CH3CH2C/Ru(10-15) / RPBE//rev-vdW-DF2 (remark: the same calculation in rev-vdW-DF2 missed its lab check) / formation energy (reference species: CH4(g), H2(g)) 2.62 eV